Simulation summary

Within DFT-r2SCAN, Ga_W (site 1 of 2) in gamma-WO3 (1/8 substitution) (remark: doubtful: it includes the strain energy of another functional's geometry) is found to have a substitution energy E_sub of 8.12 eV.

Ru_Ir in BaIr2Ga9 (No. 191) (1/4 substitution) was studied in DFT-HSE06 (remark: doubtful: it includes the strain energy of another functional's geometry), where its substitution energy E_sub equals 0.31 eV.

Fe substituting for Ru (8-fold site) in V4Ru3Co (P4/mmm) (1 in 12) was studied in DFT-r2SCAN, where its substitution energy E_sub equals 0.41 eV.

Tl_Ga in SrIn6Ga2 (No. 123) (1/8 substitution) was studied in r²SCAN+SOC (remark: doubtful: it includes the strain energy of another functional's geometry), where its substitution energy E_sub equals 0.34 eV.

Within r²SCAN+rVV10, Cu_Ir (site 1 of 3) in La2TiIr4Ge3 (No. 21) (1/12 substitution) is found to have a substitution energy E_sub of 1.21 eV.

Within DFT-PBEsol, In_Si in Y4SiPTe2 (No. 10) (1/4 substitution) is found to have a substitution energy E_sub of 1.52 eV.

Within SevenNet-l3i5 (machine-learned potential), Ru substituting for Mn in rock-salt MnN (Fm-3m) (1 in 16) (remark: not the ground state) is found to have a substitution energy E_sub of 1.90 eV.

Cd_Sc in ScMnAsO (No. 129) (1/8 substitution) was studied in AM05 (remark: doubtful: it includes the strain energy of another functional's geometry), where its substitution energy E_sub equals 4.81 eV.